Computed values

Ca$_{4}$Al$_{3}$Ge (space group Pmm2, orthorhombic) | DFT (r2SCAN) | g(E$_{F}$) 0.57 per eV per atom